{"formula": "WO5Te", "sg": "Cc, #9", "xc": "r2SCAN", "elastic constant (C46) [GPa]": -11.2}